First-principles data

At the r2SCAN meta-GGA level, GeMgSm in P4/nmm, No. 129 shows a crystallographic density D_x of 5.96 g/cc, a formation energy ΔE_cp relative to the most competing phases of 62 meV per atom and a density of states at the Fermi level of 0.39 per eV per atom.
At the r²SCAN+rVV10 level, I2NbTe2 in P-1, No. 2 shows a crystallographic density D_x of 5.97 g/cc, a formation energy ΔE_cp relative to the most competing phases of 23 meV per atom and an E_coh per atom of 3.41 eV per atom.
According to r2SCAN meta-GGA, N3Sc4Zn in P6_3/mmc, No. 194 has a crystallographic density D_x of 4.39 g/cc, a formation energy ΔE_cp relative to the most competing phases of 68 meV per atom, an E_coh per atom of 5.66 eV per atom and a density of states at the Fermi level of 0.38 per eV per atom.
At the r²SCAN+rVV10 level, In2SbAs in P212121 shows a crystallographic density D_x of 5.37 g/cc and an E_coh per atom of 2.98 eV per atom.
At the r2SCAN meta-GGA level, Z phase (CrNTa) shows a crystallographic density D_x of 12.30 g/cc, a formation energy ΔE_cp relative to the most competing phases of 83 meV per atom, an E_coh per atom of 6.23 eV per atom and a density of states at the Fermi level of 0.30 per eV per atom.
According to r2SCAN meta-GGA, CaGeSc in I4/mmm, No. 139 has a crystallographic density D_x of 3.54 g/cc, an E_coh per atom of 4.06 eV per atom and a density of states at the Fermi level of 0.393 per eV per atom.
According to r2SCAN meta-GGA, LiMg3Zr4N8 in P-4m2 has a crystallographic density D_x of 5.05 g/cc, a formation energy ΔE_cp relative to the most competing phases of 85 meV per atom, an E_coh per atom of 5.71 eV per atom and a density of states at the Fermi level of 0.24 per eV per atom.
At the r2SCAN meta-GGA level, B2LaO6Y in R-3, No. 148 shows a crystallographic density D_x of 4.45 g/cc, a formation energy ΔE_cp relative to the most competing phases of 39 meV per atom and an E_coh per atom of 7.04 eV per atom.